When NbMoSeTe3 (P-6m2) (-2.25% uniaxial strain along [1-100]) is calculated with BEEF-vdW, the N(E) within ~0.4 eV of EF is 0.635 states/eV per atom, the elastic strain energy is 3.663 meV/atom and the tension-positive uniaxial stress is -1.899 GPa. We ran r2SCAN on La4SiSbTe2 (Imma) and found that its N(E) within ~0.4 eV of EF is 0.366 states/eV per atom.